Q: What does r²SCAN give for InAl2P2N (space group I-4m2)?
A: The CBM effective mass is 0.13 mₑ.

Task: estimate the LDA result for Ba$_{3}$SSe$_{2}$ (space group P$\bar{3}$m1).
Answer: CBM effective mass 0.38 mₑ

Q: What does r2SCAN+SOC give for In3P2As (space group C222)?
A: The CBM effective mass is 0.05 mₑ.

Q: What does HSE03 give for Mg$_{5}$PbSe$_{6}$ (space group C2/m)?
A: The CBM effective mass is 0.39 mₑ.

Task: estimate the PBEsol result for ordered Cd$_{0.5}$Zn$_{0.5}$S$_{0.75}$Se$_{0.25}$ (space group R3m).
Answer: CBM effective mass 0.12 mₑ

Q: What does BEEF-vdW give for BeCs$_{4}$As$_{2}$ (space group R$\bar{3}$m)?
A: The CBM effective mass is 0.30 mₑ.

Task: estimate the r²SCAN result for Na$_{2}$HOBr (space group P2$_{1}$/m).
Answer: CBM effective mass 0.38 mₑ

Task: estimate the PBEsol result for Al$_{3}$Zn$_{3}$SbAs$_{2}$Se$_{3}$ (space group Cm).
Answer: CBM effective mass 0.11 mₑ